Calculated properties

PET-OMat-S (machine-learned potential) gives Ca2AsVO6 (I4/m, No. 87) an atomic volume of 11 Å3/atom.
HSE06 gives vacancy-ordered double perovskite Cs2SnI6 a calculated min. direct gap of 1.045 eV.